Task: estimate the r2SCAN+U result for VRuO₄ (space group No. 109).
Answer: shear modulus 111 GPa and Young's modulus 292 GPa